[PBEsol (partly with r2SCAN force constants) + T-matrix and Boltzmann transport] 4H-SiC (P63mc), K-on-C substitution, 4H polytype, hexagonal (h) C site, charge +1, 2 unpaired electrons, no free-carrier scattering, 1e20 defects/cm³ (remark: the same calculation in r2SCAN missed its lab check on dopants that give free carriers; the defect's scattering is probably a little low; leaves out scattering by the defect's spin or reorientation; from a small supercell, whose images affect the defect strongly; sensitive to a small gap between the defect's levels): mean phonon-defect scattering rate from the force-constant change alone (2 THz) = 1.3 ns⁻¹, mean phonon-defect scattering rate from the force-constant change alone (3 THz) = 12 ns⁻¹, mean phonon-defect scattering rate from the force-constant change alone (4 THz) = 260 ns⁻¹, mean phonon-defect scattering rate from the force-constant change alone (6 THz) = 86 ns⁻¹, mean phonon-defect scattering rate from the force-constant change alone (8 THz) = 140 ns⁻¹, mean phonon-defect scattering rate from the force-constant change alone (12 THz) = 150 ns⁻¹
[r2SCAN + T-matrix and Boltzmann transport] rhombohedral ZnInGaO4 (R3m), Ge-on-Ga substitution, ordered model, charge +1, no free-carrier scattering, 1e20 defects/cm³ (remark: this method missed its lab check on dopants that give free carriers; the defect's scattering is probably a little low; the real, disordered material conducts heat much less well): mean phonon-defect scattering rate from the force-constant change alone (1.5 THz) = 0.15 ns⁻¹
[r2SCAN + T-matrix and Boltzmann transport] α-Ga2O3, F interstitial, charge -1, no free-carrier scattering, 1e20 defects/cm³ (remark: this method missed its lab check on dopants that give free carriers; the defect's scattering is probably a little low): mean phonon-defect scattering rate from the force-constant change alone (1.5 THz) = 0.63 ns⁻¹, mean phonon-defect scattering rate from the force-constant change alone (2 THz) = 1.9 ns⁻¹, mean phonon-defect scattering rate from the force-constant change alone (3 THz) = 11 ns⁻¹, mean phonon-defect scattering rate from the force-constant change alone (4 THz) = 50 ns⁻¹, mean phonon-defect scattering rate from the force-constant change alone (6 THz) = 65 ns⁻¹, mean phonon-defect scattering rate from the force-constant change alone (8 THz) = 96 ns⁻¹